Computed values

- AlB2-type CaSi2: PBE+D3(BJ) density of states within about 0.2 eV of the Fermi level 0.515 states/eV per atom
- AlAsGaN (space group Pmm2), under uniaxial strain of -3% in the [001] direction, other dimensions fixed: SCAN density of states within about 0.2 eV of the Fermi level 0.107 states/eV per atom
- B2 NbRu (space group Pm-3m): PBE density of states within about 0.2 eV of the Fermi level 1.588 states/eV per atom, mean Fermi velocity 3.087 10⁵ m/s
- I6ScV (space group P-31m): PBE+D3(BJ) density of states within about 0.2 eV of the Fermi level 0.767 states/eV per atom, spin polarisation near the Fermi level 99.87 %, largest spin moment on one atom 1.874 μB